DFT results

Task: estimate the r2SCAN-L result for trigonal LaSc in P-3m1, no. 164.
Answer: cell volume per atom 30.6 Å³ per atom

Task: estimate the r2SCAN result for triclinic TeS in P1, no. 1 ((001) in-plane biaxial strain of -2%) (remark: doubtful: it relaxed to a cell whose proportions differ from the given one's by over 8%).
Answer: strain energy 1.256 meV/atom and average in-plane stress (tensile positive) -0.354 GPa

Q: What does LDA give for Zr2Sn2PtS10 in P-3m1?
A: The CBM effective mass is 0.58 m0.

Q: What does PBEsol give for monoclinic ordered FeAl1.5Ga0.5 in C2, no. 5 ((001) in-plane biaxial strain of +0.5%)?
A: The cell volume per atom is 12.6 Å³ per atom.

Task: estimate the r2SCAN result for trigonal CdMgSSe in P3m1, no. 156.
Answer: length of lattice vector a 4.173 Å, c 6.816 Å, crystal density 4.003 g/cm³, ⟨d_NN⟩ 2.531 Å, minimum first-shell distance around Mg 2.498 Å and maximum distance from Mg to its first-shell neighbors 2.579 Å

Q: What does r2SCAN+rVV10 give for Na4GaI5 in C2/m?
A: The cell volume per atom is 33.3 Å³ per atom.

Task: estimate the r2SCAN result for In4S2TeSe3 in P1.
Answer: cell volume per atom 30.4 Å³ per atom

Q: What does PBEsol give for orthorhombic Au2Cs3Br in Immm, no. 71?
A: The cell volume per atom is 45.6 Å³ per atom.

Task: estimate the HSEsol result for orthorhombic In2AlPd9 in Immm, no. 71.
Answer: calculated band-gap energy 0.00 eV

Task: estimate the HSE06 result for Sc2ZrAl6 in P6/mmm.
Answer: N(E) within ~0.2 eV of E_F 0.279 states/eV per atom

Task: estimate the PBEsol result for orthorhombic PbSn2SiO8 in Cmmm, no. 65 (remark: without LO-TO splitting).
Answer: highest optical phonon frequency at Γ 756 cm^-1

Task: estimate the MS2 result for V6CrMo3 in Amm2 (remark: doubtful: it includes the strain energy of another functional's geometry).
Answer: alloy formation enthalpy from the I4/mmm parent compounds V3Cr2 and V3Mo2 20.05 meV/atom